{"formula": "ordered BeGe0.5Si3.5O9", "sg": "No. 1", "xc": "HSEsol", "volume per atom [Å^3/atom]": 12}
{"formula": "Y2Au(001) surface", "sg": "No. 62", "xc": "r2SCAN", "work function φ [eV]": 2.8}
{"formula": "BaRh2P4(100) surface", "sg": "No. 70", "xc": "r2SCAN", "surface energy per unit area [J/m²]": 0.7}
{"formula": "BaHfSe3(100) surface", "sg": "No. 62", "case": "slab: large", "xc": "the study of adsorption in HSE06+D4 (starting from r²SCAN+rVV10's structures)", "ΔE_ads(CO) at the HSE06-D4 level [eV]": -0.83}